DFT results

When the 180° wall between polar domains on the (31-40) plane of wurtzite BN (IDB* wall with one kink per 3.5 unit cells, moving by kink propagation, +2% biaxial strain in the basal plane) is calculated with r2SCAN+rVV10, the average bond length of B in the domain interior is 1.583 Å, the average bond length of B at the domain wall is 1.577 Å and the mean bond length about B atoms at the energy maximum along the wall-migration path is 1.574 Å.